First-principles data

amorphous Ga-Zn oxide (Ga:Zn = 1:2), Zn atom (bonded to 4 O; to 5 O without the defect; 3.34 Å from the defect) at interstitial H (charge -1; as H on metal; nearest metals Zn at 1.7 Å, Zn at 1.8 Å, Zn at 2.7 Å, Zn at 3.0 Å and Zn at 3.3 Å) | r²SCAN (remark: such values missed their lab check; a learned potential made the glass; usually not the lowest form at this charge; includes a lasting rearrangement of the glass) | ⁶⁷Zn quadrupolar coupling constant C_Q: 18.9 MHz | quadrupole asymmetry parameter η: 0.11
monoclinic HfO2 (space group P21/c), C on O's site next to Si on Hf's site, on the O site with 4 Hf neighbours at a mean 2.20 Å, net spin 1 μB at charge -1 and 0 μB at charge -2 | DD-r²SCAN + one-dimensional multiphonon theory with HSE06 coupling (remark: one charge is never the lowest (negative U); such values missed their lab check badly, and real capture can be far faster) | direct multiphonon electron capture cross-section at 300 K, charge state -1: 3e-22 cm²
cubic Y2O3 (space group Ia-3), Zr on Y's site next to interstitial O, charge -2, C1 symmetry, local vibrational mode: the highest of 2, mainly a stretch of Zr-O | HSE06 at r²SCAN's lattice (remark: its lab check passed, but had no case like this) | harm. freq.: 680 1/cm
NH2NH on Mo(321) at an initial Cp coverage of 2.4 nm⁻², simulation cell of 1.67 nm² in the surface plane | r²SCAN+rVV10//rev-vdW-DF2 (remark: the same calculation in rev-vdW-DF2 missed its lab check on clean surfaces; the layer has a lower arrangement that the search missed) | energy of formation from NH3(g) and H2(g): 0.24 eV